DFT results

When Nb7S8(10-11) surface in #156 (top layer S, then 2 S) is calculated with DFT-r2SCAN, the work function is 4.33 eV. We ran r2SCAN+rVV10 on Mg2Cd2TeSe3(001) surface in #5 (top layer half a plane of Se, then Cd, from the bulk band edges) and found that its E_vac − E_CBM is 4.71 eV. When a F-for-O substitution in Zn2SiO4-III in #62 (site 8d at 0.16 0.55 0.8, in the growth that favours it most) is calculated with r2SCAN with HSE06 band edges (remark: further charges may be stable), the formation energy at the VBM for charge state +1 is -2.38 eV and the formation energy at the VBM for charge state -1 is 6.61 eV. When Zn8Se7S in #216 is calculated with DFT-r2SCAN, the energy above the ground-state hull is 5 meV atom⁻¹, the cohesive energy per atom is 2.89 eV atom⁻¹ and the ρ is 5.15 g/cm3.